Computed values

MnRe5Cd2Ge4 [#65]; r²SCAN (remark: not the ground state); mean distance from Re to its 10 nearest neighbours 2.679 Å
Rh6CrReAs8 [#8]; PBEsol; mean distance from Re to its 10 nearest neighbours 2.682 Å; mean distance from Cr to its 10 nearest neighbours 2.659 Å